DFT results

Calculations on Ti2InC MAX phase ([0001] axis strained uniaxially by -2.25%) with r2SCAN meta-GGA (remark: without LO-TO splitting) yield a highest zone-center phonon frequency of 633 cm-1.
Calculations on SrBi2TiO6 (space group R3) (at 4 GPa) with r2SCAN meta-GGA yield a volume of 14.2 Å³/atom.